Calculated properties

At the r2SCAN + one-dimensional multiphonon theory with HSE06 coupling level, Mg on Si's site next to a vacancy of N in β-Si3N4 (space group P63/m) (on the N site with 3 Si neighbours at a mean 1.73 Å, net spin 0 μB at charge +1 and 1 μB at charge 0) (remark: a lower electronic state was found; one charge is never the lowest (negative U); the carrier changes its orbital on the way; from an extrapolated curve; other routes probably dominate; depends on where the coupling is taken; such values missed their lab check badly, and real capture can be far faster) shows a direct multiphonon capture cross-section at 300 K (electron capture at charge +1) of 5.3e-21 cm². At the HSE06 + one-dimensional multiphonon theory level, Bi incorporated on the Hf sublattice (BiHf) in monoclinic HfO2 (spin magnetic moments of 0 and 1 μB in charge states +1 and 0, respectively) (remark: one charge is never the lowest (negative U); the host also self-traps holes; other routes probably dominate; depends on where the coupling is taken; such values missed their lab check badly, and real capture can be far faster) shows a direct multiphonon capture cross-section at 300 K (hole capture at charge 0) of 9.9e-20 cm², a direct multiphonon capture cross-section at 150 K (hole capture at charge 0) of 6.4e-20 cm², a direct multiphonon capture cross-section at 450 K (hole capture at charge 0) of 2.2e-19 cm², a direct multiphonon capture coefficient at 300 K (hole capture at charge 0) of 6.5e-13 cm³/s and an activation energy of the capture cross-section near 300 K (hole capture at charge 0) of 0.04 eV. At the DD-r2SCAN + one-dimensional multiphonon theory with HSE06 coupling level, F incorporated on the C sublattice (FC) in 4H-SiC (space group P6_3mc, #186) (C_k site, net magnetic moment 1 μB when the charge is +2 and 0 μB when it is +1) (remark: one charge is never the lowest (negative U); from an extrapolated curve; such values missed their lab check badly, and real capture can be far faster) shows a direct multiphonon capture cross-section at 300 K (hole capture at charge +1) of 6.8e-18 cm². According to DD-r2SCAN + one-dimensional multiphonon theory with HSE06 coupling, N at a substitutional site (NSi) in Si (spin magnetic moments of 1 and 0 μB in charge states 0 and -1, respectively) (remark: such values missed their lab check badly, and real capture can be far faster) has a direct multiphonon capture cross-section at 300 K (electron capture at charge 0) of 4.9e-14 cm². At the r2SCAN + one-dimensional multiphonon theory with HSE06 coupling level, the Sn-vacancy pair (SnGa–VGa) in GaN (spin magnetic moments of 1 and 0 μB in charge states -1 and -2, respectively) (remark: from an extrapolated curve; other routes probably dominate; such values missed their lab check badly, and real capture can be far faster) shows a direct multiphonon capture cross-section at 300 K (hole capture at charge -2) of 5.3e-19 cm². At the DD-r2SCAN + one-dimensional multiphonon theory with HSE06 coupling level, the F interstitial (F(i)) in InGaZnO4 (space group P2/m, #10) (ordered cation arrangement, net magnetization 3 μB (q = +2), 2 μB (q = +1), local-minimum rather than ground-state structure for q = +1) (remark: the same atoms are lower as another defect; from an extrapolated curve; other routes probably dominate; such values missed their lab check badly, and real capture can be far faster) shows a direct multiphonon capture cross-section at 300 K (electron capture at charge +2) of 1.3e-22 cm². According to DD-r2SCAN + one-dimensional multiphonon theory with HSE06 coupling, P on Si's site next to a vacancy of O in α-quartz SiO2 (space group P3221) (net spin 1 μB at charge 0 and 0 μB at charge -1, in a metastable form at charge -1) (remark: such values missed their lab check badly, and real capture can be far faster) has a direct multiphonon capture cross-section at 300 K (electron capture at charge 0) of 1.7e-16 cm².